Computed values

monoclinic Mg2Si2Bi3Sb (space group C2) by DFT-PBEsol → enthalpy of formation 0.12 eV atom⁻¹
tetragonal Ba-Eu-Ca-Mg compound Ba2EuCaMg2 (space group I4/mmm) by DFT-PBEsol (remark: not the ground state) → formation energy referenced to the P4/mmm phases of Ba3CaMg2 and Eu3CaMg2 19.09 meV/atom, isotropic Poisson ratio (VRH) 0.263, polycrystalline longitudinal sound velocity 2.752 km/s, transverse wave speed cT in a polycrystalline solid 1.561 km/s, elastic-constant Debye temperature TD 151.7 K
monoclinic C3IN (space group P21/m), on the lattice of C3BrN by r2SCAN+D4+SOC → computed E_gap 2.92 eV
rhombohedral magnesium cadmium palladium silicide (MgCdPd3Si) (space group R3m), +1.6% uniaxial strain along [1-100] by DFT-PBEsol → min. optical phonon freq. at Γ (imag. as negative) -43.06 cm⁻¹
monoclinic Sc2SiGeO7 (space group Cm), -0.75% biaxial strain in the (001) plane by DFT-PBEsol → min. optical phonon freq. at Γ (imag. as negative) 115.7 cm⁻¹, mean clamped-ion dielectric constant 3.737, mean long-wavelength refractive index 1.933
rhombohedral ScGeSbTe4 (space group R3m) by rVV10 (remark: without LO-TO splitting) → highest phonon wavenumber at q = 0 (without LO–TO splitting) 223 cm⁻¹
tetragonal NaPtPS4 (space group I4/mcm) by DFT-PBEsol → enthalpy of formation -0.58 eV atom⁻¹
NiCu2 (space group I4/mmm) by MEAM (force field) → min. optical phonon freq. at Γ (imag. as negative) 140.8 cm⁻¹
orthorhombic CuSi2P3 (space group Imm2), at 12 GPa by DFT-PBEsol → mean atomic volume 16.1 Å3/atom
tetragonal sodium copper carbide (NaCuC2) (space group P4/mmm) by SCAN → computed E_gap 1.07 eV
V4C2SSe (space group P-6m2), on the lattice of Ti4C2SSe by DFT-r2SCAN → computed E_gap 0.00 eV
InGaOSe2 (space group Cc) by DFT-r2SCAN (remark: doubtful: it relaxed to a cell whose proportions differ from the given one's by over 8%) → bulk modulus K 14 GPa
monoclinic CaMg3O2S2 (space group C2) by DFT-r2SCAN (remark: without LO-TO splitting) → highest phonon wavenumber at q = 0 (without LO–TO splitting) 551 cm⁻¹
tetragonal Fe-Mn-Co-Al compound FeMn2CoAl2 (space group I4/mmm) by DFT-HSE06 → mean atomic volume 13.9 Å3/atom
tetragonal Ca4BiTe2I (space group I4/mmm) by PET-OMat-S (machine-learned potential) → bulk modulus K 29 GPa
hexagonal La-Pd-Ga compound LaPd2Ga (space group P63/mmc) by DFT-HSE06 → enthalpy of formation -1.01 eV atom⁻¹